DFT results

amorphous hydrogenated silicon carbide (a-SiC:H) containing 42 at.% hydrogen (Si₄₀C₄₄H₆₀ model), one NO molecule, saddle-point configuration at one amorphous cell's bottleneck, nearest atom 1.61 Å from the bottleneck center in the gas-free matrix, minimum penetrant–matrix distance N–H 1.92 Å / r2SCAN+rVV10 (remark: the glass is a bond-switching model; the search can miss sites where the gas takes an electron or reacts; for the intact gas, which may also react with the glass) / atoms-in-molecules (AIM) net molecular charge -0.13 e / spin moment on the molecule normalized to the free-molecule value 0.95 / guest molecule bond length 1.173 angstrom / maximum displacement d_max of any glass atom 0.59 angstrom / host strain energy 0.35 eV
borophosphosilicate glass with three B and two P to 14 Si (modelled as Si28B6P4O75), one H2 molecule, at one cell's bottleneck, in a ring of 5 Si, 1 B, 1 P and 7 O atoms, centred 2.27 Å from the nearest atom of the undisturbed glass, closest contact H to O 2.39 Å, at the transition state / r2SCAN+rVV10 (remark: the glass is a bond-switching model; one of the path's saddles is unconfirmed, so the barrier may be too low) / atoms-in-molecules (AIM) net molecular charge 0.01 e / guest molecule bond length 0.742 angstrom / maximum displacement d_max of any glass atom 0.28 angstrom / host strain energy 0.09 eV
silicon oxycarbide (amorphous, 9 at% C, 0 at% H, model formula Si₄₂C₁₀O₆₄), one Cl2 molecule, static structure, most stable location in one simulation box, center-to-nearest-atom distance in undisturbed glass: 3.33 Å, shortest contact: Cl···O 2.76 Å / r2SCAN+rVV10 (remark: the glass is a bond-switching model; for the intact gas, which may also react with the glass) / atoms-in-molecules (AIM) net molecular charge 0.00 e / guest molecule bond length 1.988 angstrom / maximum displacement d_max of any glass atom 0.02 angstrom / host strain energy 0.01 eV
methylated silica glass (SiCOH) with three Si atoms per methyl group (simulation cell Si₃₀C₁₀O₅₅H₃₀), one HCl molecule, static structure, most stable location in one simulation box, center-to-nearest-atom distance in undisturbed glass: 2.58 Å, shortest contact: H···O 1.78 Å / r2SCAN+rVV10 (remark: the glass is a bond-switching model) / atoms-in-molecules (AIM) net molecular charge -0.02 e / guest molecule bond length 1.304 angstrom / maximum displacement d_max of any glass atom 0.18 angstrom / host strain energy 0.04 eV